First-principles data

According to HSE06 on r²SCAN geometries, a Zn atom (neighbours O at 1.97, 1.98, 2.07 and 2.10 Å; nearest metal Ga at 2.83 Å; 4.38 Å from the defect) at an O vacancy (charge +1; the missing O was bonded to 1 In, 1 Ga and 2 Zn; nearest metals Ga at 1.6 Å, Zn at 2.1 Å, In at 2.3 Å, Zn at 2.7 Å and Ga at 3.4 Å) in a-InGaZnO4 cooled at a rate of 270 × 10¹² K/s (remark: a learned potential made the glass; the structure isn't a minimum in HSE06; this form is never the stable one in HSE06) has an integrated s spin density within the atom's PAW sphere of 0.002 electrons, a spin-up minus spin-down p occupancy of the atom's PAW sphere of 0.000 electrons and a d-projected spin population within the atomic PAW sphere of 0.001 electrons. At the HSE06 + one-dimensional multiphonon theory level, interstitial Ir in β-Si3N4 (P63/m) (net spin 1 μB at charge -2 and 0 μB at charge -3, in a metastable form at charge -2) (remark: one charge is never the lowest (negative U); the carrier changes its orbital on the way; the repulsion is overstated; depends on where the coupling is taken; such values missed their lab check badly, and real capture can be far faster) shows a direct non-radiative multiphonon capture cross-section for electrons at 300 K, defect initially in charge state -2 of 3e-22 cm², a direct non-radiative multiphonon capture cross-section for electrons at 150 K, defect initially in charge state -2 of 3.8e-24 cm², a direct non-radiative multiphonon capture cross-section for electrons at 450 K, defect initially in charge state -2 of 2.9e-21 cm², a Cn (300 K, direct multiphonon capture, defect charge q = -2 before capture) of 4.2e-15 cm³/s and an activation energy of the electron capture cross-section near 300 K, charge state -2 of 0.15 eV.